DFT results

Crystal & Case & Theory & Remark & Initial-state Zn 1s binding-energy shift (relative to its element's mean in the defect-free film) [eV] & Initial-state Zn 1s binding-energy shift (relative to the same atom without the defect) [eV] \\
\hline
amorphous InGaZnO4 of low density (5.53 g/cm³) & Zn atom (bonded to 4 O; 3.36 Å from the defect) at an O vacancy holding one H (charge -1; as H on metal; the missing O was bonded to 1 Ga and 2 Zn; nearest metals Ga at 1.6 Å, Zn at 2.4 Å, Zn at 2.8 Å, Zn at 3.3 Å and Ga at 3.3 Å) & DFT (r2SCAN) & not checked against measurements; a learned potential made the glass; metals trap two of the electrons, and in HSE06 such forms are almost never as stable as charge +1; without the cell's charged background, about 0.2 eV higher per unit of positive charge; with the core hole its sign may differ & 0.36 & 0.41 \\